Simulation summary

β-Ga2O3 in C2/m, Ti on Ga's site next to Zn on Ga's site, charge +1, spin 1/2, on the Ga site with 4 O at a mean 1.84 Å and the Ga site with 6 O at a mean 2.00 Å, about C1 symmetry, nucleus: Ga with 6 O at 1.93 to 2.07 Å, 2.04 Å from the atom with the most spin
functional: r2SCAN on HSE06 geometries
remark: the sign means little, as η is near 1
C_Q(⁶⁹Ga): 10.1 MHz

wurtzite GaN in P63mc, no. 186, Sc incorporated on the Ga sublattice complexed with a N monovacancy, charge +2, spin 1/2, about Cs symmetry, nucleus: Ga with 3 N at 1.88 to 1.89 Å, 3.35 Å from the atom with the most spin
functional: PBEsol on HSE06 geometries
C_Q(⁶⁹Ga): 87.3 MHz
net spin within the atom's Voronoi cell: 0.111 electrons